Simulation summary

amorphous indium gallium zinc oxide with an atomic ratio of In:Ga:Zn = 10:1:1, O atom (neighbours In at 2.05 Å (which has 5 O), In at 2.11 Å (5 O), In at 2.12 Å (6 O)), defect-free, quenched sample 7, 1 eV broadening, energy scale calibrated to ZnO's measured peak by r2SCAN with half a core hole (remark: such values missed their lab check; a learned potential made the glass) -> leading-edge position of the O K-edge XAS at σ_abs = 0.25 Mb 530.64 eV, centroid energy of the O K-edge absorption spectrum between 528 and 548 eV 538.35 eV, O K-edge XANES peak energy (peak 1 of 3) 534.0 eV, photon energy of O K-edge absorption peak 2 of 3 539.8 eV, position of the 3rd of 3 oxygen K-edge X-ray absorption peaks 543.1 eV
amorphous Ga-Zn-O with Ga:Zn = 1:2, O atom (neighbours Ga at 1.83 Å (which has 4 O), Ga at 1.84 Å (4 O), Zn at 1.97 Å (4 O)), defect-free, quenched sample 2, 1 eV broadening, energy scale calibrated to ZnO's measured peak by r2SCAN with half a core hole (remark: such values missed their lab check; a learned potential made the glass) -> leading-edge position of the O K-edge XAS at σ_abs = 0.25 Mb 532.77 eV, centroid energy of the O K-edge absorption spectrum between 528 and 548 eV 539.38 eV, O K-edge XANES peak energy (peak 1 of 3) 535.4 eV, photon energy of O K-edge absorption peak 2 of 3 537.3 eV, position of the 3rd of 3 oxygen K-edge X-ray absorption peaks 544.8 eV
amorphous In-Zn-O with In:Zn = 1:1, hydroxyl's O at interstitial H (charge +1) by r2SCAN with half a core hole (remark: such values missed their lab check; a learned potential made the glass; some sites aren't minima in HSE06; some sites include a lasting rearrangement of the glass) -> mean O K-edge absorption threshold energy over the 6 sites coordinated to 1 In and 2 Zn (defined at 0.25 Mb, 1 eV broadening, energy axis calibrated on the measured ZnO peak) 533.54 eV, ⟨E_onset⟩ of the O K edge (mean of 4 sites coordinated to 3 Zn, σ_abs = 0.25 Mb, broadening 1 eV, aligned to exp. ZnO peak) 533.59 eV, spectral center of mass of the oxygen K-edge XAS within 528–548 eV, after 1 eV broadening and alignment to the measured ZnO peak, mean over 28 sites 539.91 eV, normalized first moment of the O K-edge XAS over 528–548 eV (1 eV broadening, energy axis aligned to the experimental ZnO peak, lowest of 28 sites) 539.21 eV, O K-edge XANES centroid energy (max. of 28 sites, range 528–548 eV, broadening 1 eV, calibrated to the expt. ZnO peak) 540.30 eV, 1σ spread of the O K-edge absorption centroid over 28 sites 0.24 eV
amorphous In-Zn oxide (In:Zn = 2:1), O atom (of those within 4 Å) whose 1s level changes most at an O vacancy (charge 0) by r2SCAN with a full core hole (remark: such values missed their lab check; a learned potential made the glass; some sites may ionize in a larger cell; some sites aren't minima in HSE06; some sites include a lasting rearrangement of the glass) -> ⟨E_onset⟩ of the O K edge (mean of 5 sites coordinated to 4 In, σ_abs = 0.25 Mb, broadening 1 eV, aligned to exp. ZnO peak) 531.07 eV, spectral center of mass of the oxygen K-edge XAS within 528–548 eV, after 1 eV broadening and alignment to the measured ZnO peak, mean over 23 sites 538.12 eV, normalized first moment of the O K-edge XAS over 528–548 eV (1 eV broadening, energy axis aligned to the experimental ZnO peak, lowest of 23 sites) 537.86 eV, O K-edge XANES centroid energy (max. of 23 sites, range 528–548 eV, broadening 1 eV, calibrated to the expt. ZnO peak) 538.63 eV, 1σ spread of the O K-edge absorption centroid over 23 sites 0.19 eV, mean O K-edge centroid energy for O bonded to 3 In (7 sites, 528–548 eV window, 1 eV broadening, calibrated against the experimental ZnO peak) 538.12 eV
amorphous In-Ga-Zn oxide (In:Ga:Zn = 4:1:1), O atom (neighbours In at 2.09 Å (which has 6 O), In at 2.16 Å (5 O), In at 2.18 Å (5 O), In at 2.26 Å (7 O)), defect-free, quenched sample 7, rearranged to a lower form, 1 eV broadening, energy scale calibrated to ZnO's measured peak by r2SCAN with half a core hole (remark: such values missed their lab check; a learned potential made the glass) -> leading-edge position of the O K-edge XAS at σ_abs = 0.25 Mb 531.40 eV, centroid energy of the O K-edge absorption spectrum between 528 and 548 eV 538.69 eV, O K-edge XANES peak energy (peak 1 of 2) 533.2 eV, photon energy of O K-edge absorption peak 2 of 2 539.1 eV
amorphous indium gallium zinc oxide with an atomic ratio of In:Ga:Zn = 1:2:1, hydroxyl's O at interstitial H (charge +1) by r2SCAN with a full core hole (remark: such values missed their lab check; a learned potential made the glass; some sites include a lasting rearrangement of the glass) -> mean O K-edge absorption threshold energy over the 3 sites coordinated to 2 In and 1 Zn (defined at 0.25 Mb, 1 eV broadening, energy axis calibrated on the measured ZnO peak) 533.53 eV, mean O K-edge absorption threshold energy over the 5 sites coordinated to 1 In and 1 Ga (defined at 0.25 Mb, 1 eV broadening, energy axis calibrated on the measured ZnO peak) 533.70 eV, 3-site average of the K-shell photoabsorption threshold Eth of O in a coordination environment of 1 In, 1 Ga and 1 Zn (0.25 Mb crossing, 1 eV smearing, calibrated to the experimental ZnO peak position) 533.91 eV, spectral center of mass of the oxygen K-edge XAS within 528–548 eV, after 1 eV broadening and alignment to the measured ZnO peak, mean over 32 sites 539.46 eV, normalized first moment of the O K-edge XAS over 528–548 eV (1 eV broadening, energy axis aligned to the experimental ZnO peak, lowest of 32 sites) 539.03 eV, O K-edge XANES centroid energy (max. of 32 sites, range 528–548 eV, broadening 1 eV, calibrated to the expt. ZnO peak) 540.01 eV
amorphous Ga-Zn-O with Ga:Zn = 1:5, O atom (neighbours Ga at 1.85 Å (which has 4 O), Zn at 1.91 Å (4 O), Zn at 2.04 Å (4 O), Zn at 2.09 Å (4 O)), defect-free, quenched sample 5, 1 eV broadening, energy scale calibrated to ZnO's measured peak by r2SCAN with a full core hole (remark: such values missed their lab check; a learned potential made the glass) -> leading-edge position of the O K-edge XAS at σ_abs = 0.25 Mb 532.81 eV, centroid energy of the O K-edge absorption spectrum between 528 and 548 eV 538.69 eV, O K-edge XANES peak energy (peak 1 of 2) 535.3 eV, photon energy of O K-edge absorption peak 2 of 2 537.7 eV
amorphous indium gallium zinc oxide with an atomic ratio of In:Ga:Zn = 3:1:1, O atom (neighbours Ga at 1.93 Å (which has 5 O), In at 2.07 Å (6 O), In at 2.19 Å (6 O)), defect-free, quenched sample 7, 1 eV broadening, energy scale calibrated to ZnO's measured peak by r2SCAN with half a core hole (remark: such values missed their lab check; a learned potential made the glass) -> leading-edge position of the O K-edge XAS at σ_abs = 0.25 Mb 531.45 eV, centroid energy of the O K-edge absorption spectrum between 528 and 548 eV 538.77 eV, O K-edge XANES peak energy (peak 1 of 3) 534.5 eV, photon energy of O K-edge absorption peak 2 of 3 536.8 eV, position of the 3rd of 3 oxygen K-edge X-ray absorption peaks 539.9 eV
amorphous In-Zn-O with In:Zn = 1:5, O atom (of a hydroxyl; neighbours Zn at 2.01 Å (which has 4 O), Zn at 2.08 Å (5 O), In at 2.25 Å (5 O); H at 0.991 Å; 0.99 Å from the defect) at interstitial H (charge +1; as a hydroxyl; nearest metals Zn at 2.4 Å, In at 2.8 Å, Zn at 2.8 Å, Zn at 2.8 Å and In at 2.9 Å), 1 eV broadening, energy scale calibrated to ZnO's measured peak by r2SCAN with half a core hole (remark: such values missed their lab check; a learned potential made the glass; includes a lasting rearrangement of the glass) -> leading-edge position of the O K-edge XAS at σ_abs = 0.25 Mb 533.31 eV, centroid energy of the O K-edge absorption spectrum between 528 and 548 eV 540.20 eV, O K-edge XANES peak energy (peak 1 of 2) 535.8 eV, photon energy of O K-edge absorption peak 2 of 2 540.4 eV
amorphous In-Ga oxide (In:Ga = 1:2), O atom (neighbours Ga at 1.83 Å (which has 4 O), Ga at 1.87 Å (5 O), In at 2.16 Å (6 O)), defect-free, quenched sample 5, 1 eV broadening, energy scale calibrated to ZnO's measured peak by r2SCAN with a full core hole (remark: such values missed their lab check; a learned potential made the glass) -> leading-edge position of the O K-edge XAS at σ_abs = 0.25 Mb 532.79 eV, centroid energy of the O K-edge absorption spectrum between 528 and 548 eV 538.58 eV, O K-edge XANES peak energy (peak 1 of 3) 534.4 eV, photon energy of O K-edge absorption peak 2 of 3 537.2 eV, position of the 3rd of 3 oxygen K-edge X-ray absorption peaks 539.7 eV
amorphous In-Ga-Zn oxide (In:Ga:Zn = 5:1:6), O atom (neighbours Zn at 2.19 Å (which has 6 O), In at 2.19 Å (6 O), In at 2.22 Å (6 O), In at 2.27 Å (6 O)), defect-free, quenched sample 7, 1 eV broadening, energy scale calibrated to ZnO's measured peak by r2SCAN with a full core hole (remark: such values missed their lab check; a learned potential made the glass) -> leading-edge position of the O K-edge XAS at σ_abs = 0.25 Mb 531.46 eV, centroid energy of the O K-edge absorption spectrum between 528 and 548 eV 538.04 eV, O K-edge XANES peak energy (peak 1 of 2) 533.1 eV, photon energy of O K-edge absorption peak 2 of 2 538.2 eV
amorphous In-Ga-O with In:Ga = 2:1, O atom (neighbours Ga at 1.86 Å (which has 4 O), In at 2.11 Å (5 O), In at 2.29 Å (6 O), In at 2.39 Å (7 O)), defect-free, quenched sample 8, 1 eV broadening, energy scale calibrated to ZnO's measured peak by LAK with a full core hole on r2SCAN geometries (remark: such values missed their lab check; a learned potential made the glass) -> leading-edge position of the O K-edge XAS at σ_abs = 0.25 Mb 531.78 eV, centroid energy of the O K-edge absorption spectrum between 528 and 548 eV 538.86 eV, O K-edge XANES peak energy (peak 1 of 4) 533.6 eV, photon energy of O K-edge absorption peak 2 of 4 536.4 eV, position of the 3rd of 4 oxygen K-edge X-ray absorption peaks 539.9 eV, O K-edge XAS peak position (4th of 4 peaks) 546.2 eV
amorphous indium gallium zinc oxide with an atomic ratio of In:Ga:Zn = 1:4:1, O atom (of a hydroxyl; neighbours In at 2.16 Å (which has 6 O), In at 2.45 Å (6 O); H at 0.970 Å; 0.97 Å from the defect) at interstitial H (charge +1; as a hydroxyl; nearest metals In at 2.5 Å, In at 2.7 Å, Ga at 3.0 Å, In at 3.2 Å and In at 3.3 Å), 1 eV broadening, energy scale calibrated to ZnO's measured peak by LAK with a full core hole on r2SCAN geometries (remark: such values missed their lab check; a learned potential made the glass) -> leading-edge position of the O K-edge XAS at σ_abs = 0.25 Mb 532.88 eV, centroid energy of the O K-edge absorption spectrum between 528 and 548 eV 538.73 eV, O K-edge XANES peak energy (peak 1 of 2) 535.2 eV, photon energy of O K-edge absorption peak 2 of 2 539.9 eV
amorphous Ga-Zn oxide (Ga:Zn = 2:1), O atom (neighbours Ga at 1.81 Å (which has 4 O), Ga at 1.85 Å (4 O), Zn at 2.00 Å (4 O)), defect-free, quenched sample 7, 1 eV broadening, energy scale calibrated to ZnO's measured peak by r2SCAN with half a core hole (remark: such values missed their lab check; a learned potential made the glass) -> leading-edge position of the O K-edge XAS at σ_abs = 0.25 Mb 532.72 eV, centroid energy of the O K-edge absorption spectrum between 528 and 548 eV 539.23 eV, O K-edge XANES peak energy (peak 1 of 3) 535.4 eV, photon energy of O K-edge absorption peak 2 of 3 539.8 eV, position of the 3rd of 3 oxygen K-edge X-ray absorption peaks 545.5 eV
a-InGaZnO₄ (cooling rate 270 K/ps), O atom (neighbours Ga at 1.99 Å (which has 5 O), In at 2.06 Å (4 O), In at 2.07 Å (5 O); 3.16 Å from the defect) at an O vacancy (charge 0; the missing O was bonded to 2 In, 1 Ga and 1 Zn; nearest metals Zn at 1.8 Å, In at 1.9 Å, In at 2.7 Å, Ga at 3.3 Å and Ga at 3.5 Å), 1 eV broadening, energy scale calibrated to ZnO's measured peak by r2SCAN with a full core hole (remark: such values missed their lab check; a learned potential made the glass; includes a lasting rearrangement of the glass) -> leading-edge position of the O K-edge XAS at σ_abs = 0.25 Mb 531.32 eV, centroid energy of the O K-edge absorption spectrum between 528 and 548 eV 538.51 eV, O K-edge XANES peak energy (peak 1 of 3) 532.7 eV, photon energy of O K-edge absorption peak 2 of 3 535.3 eV, position of the 3rd of 3 oxygen K-edge X-ray absorption peaks 539.8 eV
amorphous In-Zn-O with In:Zn = 5:1, O atom (neighbours In at 2.08 Å (which has 6 O), In at 2.09 Å (5 O), Zn at 2.15 Å (5 O), Zn at 2.36 Å (5 O)), defect-free, quenched sample 3, 1 eV broadening, energy scale calibrated to ZnO's measured peak by LAK with a full core hole on r2SCAN geometries (remark: such values missed their lab check; a learned potential made the glass) -> leading-edge position of the O K-edge XAS at σ_abs = 0.25 Mb 531.25 eV, centroid energy of the O K-edge absorption spectrum between 528 and 548 eV 538.27 eV, O K-edge XANES peak energy (peak 1 of 3) 533.0 eV, photon energy of O K-edge absorption peak 2 of 3 534.4 eV, position of the 3rd of 3 oxygen K-edge X-ray absorption peaks 546.1 eV
amorphous indium gallium zinc oxide with an atomic ratio of In:Ga:Zn = 5:1:3, O atom (of a hydroxyl; neighbours Zn at 2.10 Å (which has 5 O), In at 2.16 Å (6 O), In at 2.23 Å (5 O); H at 0.977 Å; 0.98 Å from the defect) at interstitial H (charge +1; as a hydroxyl; nearest metals Zn at 2.4 Å, Zn at 2.5 Å, Zn at 2.5 Å, In at 2.6 Å and In at 2.7 Å), 1 eV broadening, energy scale calibrated to ZnO's measured peak by r2SCAN with half a core hole (remark: such values missed their lab check; a learned potential made the glass; the structure isn't a minimum in HSE06; includes a lasting rearrangement of the glass) -> leading-edge position of the O K-edge XAS at σ_abs = 0.25 Mb 533.46 eV, centroid energy of the O K-edge absorption spectrum between 528 and 548 eV 540.14 eV, O K-edge XANES peak energy (peak 1 of 3) 536.0 eV, photon energy of O K-edge absorption peak 2 of 3 539.4 eV, position of the 3rd of 3 oxygen K-edge X-ray absorption peaks 542.5 eV
amorphous Ga-Zn-O with Ga:Zn = 5:1, O atom (neighbours Ga at 1.78 Å (which has 4 O), Ga at 1.79 Å (5 O); 2.93 Å from the defect) at an O vacancy (charge 0; the missing O was bonded to 3 Ga; nearest metals Ga at 1.4 Å, Ga at 1.5 Å, Ga at 2.1 Å, Ga at 3.2 Å and Ga at 3.3 Å), 1 eV broadening, energy scale calibrated to ZnO's measured peak by r2SCAN with a full core hole (remark: such values missed their lab check; a learned potential made the glass) -> leading-edge position of the O K-edge XAS at σ_abs = 0.25 Mb 531.52 eV, centroid energy of the O K-edge absorption spectrum between 528 and 548 eV 538.72 eV, O K-edge XANES peak energy (peak 1 of 3) 533.6 eV, photon energy of O K-edge absorption peak 2 of 3 537.9 eV, position of the 3rd of 3 oxygen K-edge X-ray absorption peaks 545.0 eV
amorphous In-Zn-O with In:Zn = 1:3, O atom (of a hydroxyl; neighbours Zn at 2.06 Å (which has 4 O), Zn at 2.07 Å (4 O), In at 2.18 Å (6 O); H at 0.979 Å; 0.98 Å from the defect) at interstitial H (charge +1; as a hydroxyl; nearest metals Zn at 2.3 Å, Zn at 2.5 Å, Zn at 2.5 Å, Zn at 2.5 Å and In at 2.6 Å), 1 eV broadening, energy scale calibrated to ZnO's measured peak by r2SCAN with a full core hole (remark: such values missed their lab check; a learned potential made the glass) -> leading-edge position of the O K-edge XAS at σ_abs = 0.25 Mb 533.61 eV, centroid energy of the O K-edge absorption spectrum between 528 and 548 eV 539.22 eV, O K-edge XANES peak energy (peak 1 of 2) 535.5 eV, photon energy of O K-edge absorption peak 2 of 2 537.4 eV
amorphous-phase In₂O₃, O atom (neighbours In at 2.11 Å (which has 6 O), In at 2.11 Å (6 O), In at 2.27 Å (6 O), In at 2.64 Å (6 O)), defect-free, quenched sample 5, 1 eV broadening, energy scale calibrated to ZnO's measured peak by r2SCAN with a full core hole (remark: such values missed their lab check; a learned potential made the glass) -> leading-edge position of the O K-edge XAS at σ_abs = 0.25 Mb 531.20 eV, centroid energy of the O K-edge absorption spectrum between 528 and 548 eV 538.13 eV, O K-edge XANES peak energy (peak 1 of 4) 532.8 eV, photon energy of O K-edge absorption peak 2 of 4 535.7 eV, position of the 3rd of 4 oxygen K-edge X-ray absorption peaks 539.7 eV, O K-edge XAS peak position (4th of 4 peaks) 543.5 eV
amorphous In-Ga-O with In:Ga = 1:5, O atom (neighbours Ga at 1.88 Å (which has 5 O), Ga at 1.96 Å (5 O), In at 2.19 Å (6 O), In at 2.33 Å (6 O)), defect-free, quenched sample 4, 1 eV broadening, energy scale calibrated to ZnO's measured peak by r2SCAN with a full core hole (remark: such values missed their lab check; a learned potential made the glass) -> leading-edge position of the O K-edge XAS at σ_abs = 0.25 Mb 532.72 eV, centroid energy of the O K-edge absorption spectrum between 528 and 548 eV 538.89 eV, O K-edge XANES peak energy (peak 1 of 3) 534.2 eV, photon energy of O K-edge absorption peak 2 of 3 537.0 eV, position of the 3rd of 3 oxygen K-edge X-ray absorption peaks 539.3 eV
amorphous indium gallium zinc oxide with an atomic ratio of In:Ga:Zn = 2:2:1, O atom (neighbours Ga at 1.81 Å (which has 4 O), Ga at 1.95 Å (5 O), Zn at 2.08 Å (5 O)), defect-free, quenched sample 6, 1 eV broadening, energy scale calibrated to ZnO's measured peak by r2SCAN with half a core hole (remark: such values missed their lab check; a learned potential made the glass) -> leading-edge position of the O K-edge XAS at σ_abs = 0.25 Mb 532.36 eV, centroid energy of the O K-edge absorption spectrum between 528 and 548 eV 538.98 eV, O K-edge XANES peak energy (peak 1 of 2) 535.5 eV, photon energy of O K-edge absorption peak 2 of 2 542.0 eV
amorphous In-Zn-O with In:Zn = 1:2, O atom (neighbours Zn at 2.07 Å (which has 3 O), Zn at 2.07 Å (4 O), Zn at 2.11 Å (5 O), Zn at 2.13 Å (5 O), Zn at 2.32 Å (5 O); 2.67 Å from the defect) at an O vacancy (charge 0; the missing O was bonded to 4 Zn; nearest metals Zn at 1.4 Å, Zn at 1.6 Å, Zn at 1.7 Å, Zn at 2.3 Å and Zn at 3.1 Å), 1 eV broadening, energy scale calibrated to ZnO's measured peak by LAK with a full core hole on r2SCAN geometries (remark: such values missed their lab check; a learned potential made the glass) -> leading-edge position of the O K-edge XAS at σ_abs = 0.25 Mb 531.40 eV, centroid energy of the O K-edge absorption spectrum between 528 and 548 eV 538.17 eV, O K-edge XANES peak energy (peak 1 of 4) 533.8 eV, photon energy of O K-edge absorption peak 2 of 4 537.1 eV, position of the 3rd of 4 oxygen K-edge X-ray absorption peaks 542.0 eV, O K-edge XAS peak position (4th of 4 peaks) 546.5 eV
amorphous Ga-Zn-O with Ga:Zn = 1:1, O atom (neighbours Ga at 1.86 Å (which has 4 O), Ga at 1.87 Å (4 O), Zn at 1.99 Å (4 O)), defect-free, quenched sample 8, rearranged to a lower form, 1 eV broadening, energy scale calibrated to ZnO's measured peak by r2SCAN with half a core hole (remark: such values missed their lab check; a learned potential made the glass) -> leading-edge position of the O K-edge XAS at σ_abs = 0.25 Mb 532.65 eV, centroid energy of the O K-edge absorption spectrum between 528 and 548 eV 539.20 eV, O K-edge XANES peak energy (peak 1 of 3) 535.5 eV, photon energy of O K-edge absorption peak 2 of 3 538.3 eV, position of the 3rd of 3 oxygen K-edge X-ray absorption peaks 546.7 eV
amorphous indium gallium zinc oxide with an atomic ratio of In:Ga:Zn = 3:2:1, O atom (neighbours Ga at 1.82 Å (which has 4 O), In at 2.15 Å (6 O), In at 2.35 Å (6 O), In at 2.52 Å (7 O)), defect-free, quenched sample 4, 1 eV broadening, energy scale calibrated to ZnO's measured peak by r2SCAN with half a core hole (remark: such values missed their lab check; a learned potential made the glass) -> leading-edge position of the O K-edge XAS at σ_abs = 0.25 Mb 531.80 eV, centroid energy of the O K-edge absorption spectrum between 528 and 548 eV 538.53 eV, O K-edge XANES peak energy (peak 1 of 3) 535.1 eV, photon energy of O K-edge absorption peak 2 of 3 538.2 eV, position of the 3rd of 3 oxygen K-edge X-ray absorption peaks 542.1 eV
amorphous In-Ga-O with In:Ga = 1:1, O atom (neighbours In at 2.05 Å (which has 4 O), In at 2.19 Å (5 O), In at 2.22 Å (6 O)), defect-free, quenched sample 6, 1 eV broadening, energy scale calibrated to ZnO's measured peak by r2SCAN with a full core hole (remark: such values missed their lab check; a learned potential made the glass) -> leading-edge position of the O K-edge XAS at σ_abs = 0.25 Mb 530.88 eV, centroid energy of the O K-edge absorption spectrum between 528 and 548 eV 538.10 eV, O K-edge XANES peak energy (peak 1 of 3) 533.0 eV, photon energy of O K-edge absorption peak 2 of 3 537.6 eV, position of the 3rd of 3 oxygen K-edge X-ray absorption peaks 545.7 eV
amorphous indium gallium zinc oxide with an atomic ratio of In:Ga:Zn = 2:3:1, O atom (neighbours Ga at 1.85 Å (which has 5 O), Ga at 2.02 Å (5 O), In at 2.09 Å (6 O)), defect-free, quenched sample 2, 1 eV broadening, energy scale calibrated to ZnO's measured peak by r2SCAN with a full core hole (remark: such values missed their lab check; a learned potential made the glass) -> leading-edge position of the O K-edge XAS at σ_abs = 0.25 Mb 531.72 eV, centroid energy of the O K-edge absorption spectrum between 528 and 548 eV 538.68 eV, O K-edge XANES peak energy (peak 1 of 4) 533.5 eV, photon energy of O K-edge absorption peak 2 of 4 536.4 eV, position of the 3rd of 4 oxygen K-edge X-ray absorption peaks 540.2 eV, O K-edge XAS peak position (4th of 4 peaks) 543.1 eV
amorphous In-Ga oxide (In:Ga = 3:1), O atom (of a hydroxyl; neighbours In at 2.29 Å (which has 6 O), In at 2.40 Å (6 O), In at 2.44 Å (6 O); H at 0.981 Å; 0.98 Å from the defect) at interstitial H (charge +1; as a hydroxyl; nearest metals In at 2.5 Å, In at 2.7 Å, In at 2.9 Å, In at 3.2 Å and In at 3.3 Å), 1 eV broadening, energy scale calibrated to ZnO's measured peak by LAK with a full core hole on r2SCAN geometries (remark: such values missed their lab check; a learned potential made the glass) -> leading-edge position of the O K-edge XAS at σ_abs = 0.25 Mb 532.99 eV, centroid energy of the O K-edge absorption spectrum between 528 and 548 eV 538.80 eV, O K-edge XANES peak energy (peak 1 of 2) 535.9 eV, photon energy of O K-edge absorption peak 2 of 2 539.5 eV
amorphous indium gallium zinc oxide with an atomic ratio of In:Ga:Zn = 1:3:6, O atom (of a hydroxyl; neighbours Zn at 1.98 Å (which has 4 O), Zn at 2.05 Å (4 O), Zn at 2.08 Å (4 O); H at 0.997 Å; 1.0 Å from the defect) at interstitial H (charge +1; as a hydroxyl; nearest metals Zn at 2.4 Å, Zn at 2.4 Å, Zn at 2.5 Å, Ga at 2.6 Å and Zn at 2.6 Å), 1 eV broadening, energy scale calibrated to ZnO's measured peak by LAK with a full core hole on r2SCAN geometries (remark: such values missed their lab check; a learned potential made the glass) -> leading-edge position of the O K-edge XAS at σ_abs = 0.25 Mb 533.88 eV, centroid energy of the O K-edge absorption spectrum between 528 and 548 eV 539.83 eV, O K-edge XANES peak energy (peak 1 of 3) 536.0 eV, photon energy of O K-edge absorption peak 2 of 3 538.8 eV, position of the 3rd of 3 oxygen K-edge X-ray absorption peaks 546.9 eV
amorphous In-Ga-Zn oxide (In:Ga:Zn = 2:1:2), O atom (neighbours Zn at 2.01 Å (which has 4 O), Ga at 2.17 Å (5 O), In at 2.18 Å (6 O), In at 2.27 Å (6 O)), defect-free, quenched sample 5, 1 eV broadening, energy scale calibrated to ZnO's measured peak by LAK with a full core hole on r2SCAN geometries (remark: such values missed their lab check; a learned potential made the glass) -> leading-edge position of the O K-edge XAS at σ_abs = 0.25 Mb 531.77 eV, centroid energy of the O K-edge absorption spectrum between 528 and 548 eV 537.99 eV, O K-edge XANES peak energy (peak 1 of 3) 534.0 eV, photon energy of O K-edge absorption peak 2 of 3 538.9 eV, position of the 3rd of 3 oxygen K-edge X-ray absorption peaks 544.3 eV
amorphous indium gallium zinc oxide with an atomic ratio of In:Ga:Zn = 1:1:4, O atom (neighbours Zn at 1.93 Å (which has 4 O), Zn at 1.98 Å (5 O), Zn at 1.99 Å (4 O), Zn at 2.10 Å (5 O)), defect-free, quenched sample 5, 1 eV broadening, energy scale calibrated to ZnO's measured peak by r2SCAN with a full core hole (remark: such values missed their lab check; a learned potential made the glass) -> leading-edge position of the O K-edge XAS at σ_abs = 0.25 Mb 531.95 eV, centroid energy of the O K-edge absorption spectrum between 528 and 548 eV 538.39 eV, O K-edge XANES peak energy (peak 1 of 2) 534.7 eV, photon energy of O K-edge absorption peak 2 of 2 538.0 eV
amorphous Ga2O3, O atom (neighbours Ga at 1.82 Å (which has 5 O), Ga at 1.90 Å (5 O), Ga at 1.95 Å (5 O)), defect-free, quenched sample 3, 1 eV broadening, energy scale calibrated to ZnO's measured peak by r2SCAN with a full core hole (remark: such values missed their lab check; a learned potential made the glass) -> leading-edge position of the O K-edge XAS at σ_abs = 0.25 Mb 532.31 eV, centroid energy of the O K-edge absorption spectrum between 528 and 548 eV 539.22 eV, O K-edge XANES peak energy (peak 1 of 3) 534.5 eV, photon energy of O K-edge absorption peak 2 of 3 540.4 eV, position of the 3rd of 3 oxygen K-edge X-ray absorption peaks 544.6 eV